compound  symmetry  case  method  surface energy per unit area [J/m^2]
RbKCO3  P21/c  (100) slab  r²SCAN  0.4
Ag8In7TcTe8Se8  C2  (22-1) slab  r2SCAN+rVV10  0.4
intermetallic Ta3MnFe8  P3m1  (11-22) slab  r²SCAN  2.7
Ca3Al2P4  C2/c  (10-1) surface  r²SCAN  0.7